First-principles data

* Li2ZnSnSe2S2 in P21, (30-2) surface: DFT-r2SCAN surface energy 0.35 J/m2